Calculated properties

Formula, Space group, System, Method, Work function [eV]
CuSi64, R-3m, "(11-20) slab, outermost layer 16 Si, subsurface 16 Si and CuSi16", DFT (r2SCAN), 4.9
Zr3Te4, C2/m, "(10-1) slab, outermost layer Zr, subsurface Te and Te", r2SCAN+rVV10, 3.6
Ca8Al3, P-1, "(001) slab, outermost layer half a layer of Ca, subsurface 3 Ca", DFT (r2SCAN), 2.6
Y3GaO, Cmcm, "(001) slab, outermost layer YGa, subsurface Y", DFT (r2SCAN), 3.3
Co2Sn3Te3, R-3, "(11-20) slab, outermost layer 2 Sn, subsurface 2 Te", DFT (r2SCAN), 4.6
YbMn4Al8, I4/mmm, "(100) surface, ending in Al over Al and 4 Mn", DFT (r2SCAN), 4.4
Gd2RuB6, Pbam, "(100) slab, outermost layer B, subsurface B (out of GdB) and B", DFT (r2SCAN), 4.7
V8GaC4, C2/m, "(001) slab, outermost layer half a layer of Ga, subsurface V", DFT (r2SCAN), 4.1
CuNiS2, Cmc21, "(001) slab, outermost layer half a layer of S, subsurface Ni", DFT (r2SCAN), 5.5
Sm2Co7B3, P6/mmm, "(10-11) slab, outermost layer Co (out of CoB), subsurface Sm", DFT (r2SCAN), 3.8
SrPd2Ge2, I4/mmm, "(101) surface, ending in Pd over Ge", DFT (r2SCAN), 4.8
Ho2Pd2In, P4/mbm, "(110) surface, ending in Pd over Ho2Pd2", DFT (r2SCAN), 4.0
Mn2RuSi, F-43m, "(110) slab, outermost layer Mn2RuSi, subsurface Mn2RuSi", DFT (r2SCAN), 4.5
SnVO2, R-3m, "(0001) slab, outermost layer half a layer of Sn, subsurface O", DFT (r2SCAN), 3.7
Sr3Al2Ge2, Immm, "(013) slab, outermost layer Sr, subsurface Al", DFT (r2SCAN), 2.2
SrPd2As2, I4/mmm, "(101) surface, ending in half a plane of Sr over Pd", DFT (r2SCAN), 2.5
tantalum hemicarbide (Ta2C), Pnnm, "(100) slab, outermost layer C, subsurface 2 Ta", DFT (r2SCAN), 5.6
BaScO3, Pm-3m, "(100) slab, outermost layer ScO2, subsurface BaO", DFT (r2SCAN), 6.0
UCr2Al20, Fd-3m, "(111) slab, outermost layer 3 Al, subsurface 3 Al and U", DFT (r2SCAN), 4.1
L12 ScPd3, Pm-3m, "(100) surface, ending in ScPd over 2 Pd", DFT (r2SCAN), 4.2
Y4GaCBi, Cmcm, "(110) slab, outermost layer C, subsurface YBi", DFT (r2SCAN), 3.0
Fe2Ga3, P-3m1, "(10-10) slab, outermost layer FeGa, subsurface FeGa", DFT (r2SCAN), 4.1
β-Mn-type Pd3Ag2S, -, "(111) slab, outermost layer Ag, subsurface 3 Ag", DFT (r2SCAN), 4.4
Remeika phase La3Rh4Sn13, -, "(111) slab, outermost layer 3 Sn, subsurface Sn", DFT (r2SCAN), 4.2